Computed values

DFT-PBEsol run on CGeLi4O6 [C2, No. 5], pressure: 8 GPa finished: hole mass (harmonic mean over directions) = 1.715 m_e
SevenNet-0 (machine-learned potential) run on CdS5Sn4 [I-4m2, No. 119] (remark: without LO-TO splitting) finished: highest zone-center phonon frequency = 264 cm⁻¹
DFT-PBEsol run on HgLi4PbRh2 [R3m, No. 160], using the Li4Rh2ZnPb cell parameters finished: mean distance to the nearest neighbour = 2.602 Å, mean distance from the Hg site to its 8 nearest neighbours = 2.642 Å
WC run on HfNbO8Ti2 [Cmm2, No. 35], shear strain of +1.5% between the [100] and [001] directions finished: net magnetic moment = 0.05 μB per atom
DFT-PBE run on Fe3AlC [Pm-3m], on the lattice of Ti3AlC finished: net magnetic moment = 1.30 μB per atom
DFT-r2SCAN run on LaPd2Sb2 [P4/nmm, No. 129], +0.5% (100) biaxial strain finished: volume = 23.0 Å³ per atom
PET-OMat-S (machine-learned potential) run on ordered Sn0.25Si0.75O2 [C2/m, No. 12], +2% biaxial strain parallel to (010), zero out-of-plane strain finished: energy relative to the unstrained cell = 10.27 meV/atom, mean in-plane stress, positive in tension = 8.400 GPa
rev-vdW-DF2 run on GeS4Sb2 [R3m, No. 160] finished: volume = 23.3 Å³ per atom